Calculated properties

tetragonal Al1 As2 In4 P3 in I4̄m2, #119
functional: DFT-r2SCAN
computed band gap: 1.07 eV